With optB86b-vdW, we obtain for Sr(OH)₂ (Pnma) a V/N of 11.6 Å3/atom.